* Mo5SiB2 [I4/mcm]: DFT (r2SCAN) enthalpy of formation -0.4 eV atom⁻¹
* YbAgSn [P-6m2]: the free ion's multiplets effective magnetic moment of the free f ion at 300 K 0.00 μB
* PbBi2S4 [Imma, No. 74]: r²SCAN+rVV10 crystal density 6.55 g/cc, energy relative to the most stable decomposition products 51 meV atom⁻¹, atomisation energy per atom 3.40 eV atom⁻¹; vs experimental value: PbBi2S4 (galenabismuthite, Pnma): density 7.04 g/cm³ (298 K, specific gravity)
* SrLaNbO4 [I4mm, No. 107]: r²SCAN+rVV10 current spin polarization P (majority minus minority) 0.0 %, square root of the Fermi-surface average of v_F² 4.30 10⁵ m/s, ωp,min over all directions 0.90 eV, ρ × λ 35.4 10⁻¹⁶ Ω m², ρλ along the best axis 25.0 10⁻¹⁶ Ω m², highest ρλ among the transport axes 205.2 10⁻¹⁶ Ω m²
* NbO2F (niobium dioxide fluoride) [Pmma, No. 51]: DFT (r2SCAN) crystal density 3.99 g/cc, atomisation energy per atom 6.31 eV atom⁻¹; vs experimental value: NbO2F (cubic, Pm-3m): density 4 g/cm³ (298 K)
* Na16O7 [Fm-3m]: DFT (r2SCAN) magnetization M 0.0 Bohr magnetons per atom
* KBiTi2O6 [R3, No. 146]: hybrid DFT (HSE06) V/N 12 Å3/atom
* Li3Ag3Pb2 [R3m, No. 160]: DFT (r2SCAN) enthalpy of formation -0.2 eV atom⁻¹